LAK on r2SCAN geometries run on InAlP2 (P-4m2) with Mg on 6.25% of the Al sites (6.8×10²⁰ cm⁻³), ordered alloy, periodic array of neutral dopants, at the undoped r2SCAN lattice, no spin-orbit coupling (remark: not checked against measurements) finished: free-hole-to-acceptor ratio p/N_A = 1
DFT (r2SCAN) run on heavily beryllium-doped BAs (F-43m, 2.3×10²¹ dopant atoms/cm³ on 6.25% of the boron sites), neutral dopants in a periodic supercell, undoped r2SCAN lattice parameters, without SOC (remark: not checked against measurements) finished: free-hole-to-acceptor ratio p/N_A = 1
DFT (r2SCAN) run on heavily cadmium-doped AlSb (F-43m, 1.1×10²¹ dopant atoms/cm³ on 6.25% of the aluminum sites), periodic dopant array, charge state q = 0, cell fixed to the undoped r2SCAN+rVV10 lattice, no SOC (remark: not checked against measurements) finished: free-hole-to-acceptor ratio p/N_A = 1
DFT (r2SCAN) run on Si₃Ge:Be (P-4m2, [Be] = 7.5×10²⁰ cm⁻³, 2.08% of Si sites), ordered alloy, neutral dopants (periodic supercell), site neighbored by 2 Si and 2 Ge, pristine r2SCAN lattice, site symmetry mm2, spin-orbit coupling excluded (remark: not checked against measurements; another form is close in energy, and other methods may prefer it) finished: free-hole-to-acceptor ratio p/N_A = 2
DFT (r2SCAN) run on heavily carbon-doped BP (F-43m, 2.7×10²¹ dopant atoms/cm³ on 6.25% of the phosphorus sites), neutral dopants in a periodic supercell, undoped r2SCAN lattice parameters, without SOC (remark: not checked against measurements) finished: free-hole-to-acceptor ratio p/N_A = 1
DFT (r2SCAN) run on SiGe (space group F-43m) doped with 3.7×10²⁰ cm⁻³ Zn occupying 1.56% of the Ge sublattice, ordered alloy, neutral dopants in a periodic supercell, undoped r2SCAN lattice parameters, without SOC (remark: not checked against measurements) finished: free-hole-to-acceptor ratio p/N_A = 2
LAK on r2SCAN geometries run on GaP (space group F-43m) doped with 3.9×10²⁰ cm⁻³ Cd occupying 1.56% of the Ga sublattice, neutral dopants in a periodic supercell, undoped r2SCAN lattice parameters, without SOC (remark: not checked against measurements) finished: free-hole-to-acceptor ratio p/N_A = 1
DFT (r2SCAN) run on heavily calcium-doped InP (F-43m, 1.2×10²¹ dopant atoms/cm³ on 6.25% of the indium sites), periodic dopant array, charge state q = 0, cell fixed to the undoped r2SCAN+rVV10 lattice, no SOC (remark: not checked against measurements) finished: free-hole-to-acceptor ratio p/N_A = 1
LAK on r2SCAN geometries run on BAs (F-43m) with C on 1.56% of the As sites (5.7×10²⁰ cm⁻³), periodic array of neutral dopants, at the undoped r2SCAN lattice, no spin-orbit coupling (remark: not checked against measurements) finished: free-hole-to-acceptor ratio p/N_A = 1
LAK on r2SCAN geometries run on Ge (Fd-3m) with Zn on 0.781% of the Ge sites (3.4×10²⁰ cm⁻³), periodic array of neutral dopants, at the undoped r2SCAN lattice, no spin-orbit coupling, conduction band edge taken at L (remark: not checked against measurements) finished: free-hole-to-acceptor ratio p/N_A = 2
HSE06 on r2SCAN geometries run on GaSb (F-43m) with Zn on 6.25% of the Ga sites (1.1×10²¹ cm⁻³), periodic array of neutral dopants, at the undoped r2SCAN+rVV10 lattice, no spin-orbit coupling (remark: not checked against measurements) finished: free-hole-to-acceptor ratio p/N_A = 1, calculated E_g (undoped host) = 0.838 eV
LAK on r2SCAN geometries run on heavily phosphorus-doped ZnTe (F-43m, 1.1×10²¹ dopant atoms/cm³ on 6.25% of the tellurium sites), periodic dopant array, charge state q = 0, cell fixed to the undoped r2SCAN+rVV10 lattice, no SOC (remark: not checked against measurements) finished: free-hole-to-acceptor ratio p/N_A = 1